Simulation summary

the 180° domain wall on (31-40) in wurtzite ZnO, an IDB* with a kink every 3½ cells, whose step moves those kinks, at +2% biaxial strain across the polar axis; r2SCAN meta-GGA (remark: not checked against measurements); wall energy 159.8 mJ/m²; barrier for the whole wall to move one step 47.3 mJ/m²; change in polarization across the wall 152.3 μC/cm²